First-principles data

| crystal | space group | method | magnetization M [μB/atom] |
|---|---|---|---|
| RuAgF₆ | P3̄1c, No. 163 | r2SCAN | 0.38 |